Simulation summary

[PBEsol on HSE06 geometries] c-In₂O₃, Zr–O defect pair (Zr_In–Oᵢ), charge 0, spin 1/2, on the In site with 6 O at a mean 2.19 Å, about C1 symmetry, nucleus: In with 6 O at 2.12 to 2.27 Å, 2.59 Å from the atom with the most spin (remark: this charge is never the stable one; the sign means little, as η is near 1): ¹¹⁵In nuclear quadrupole coupling constant = 148 MHz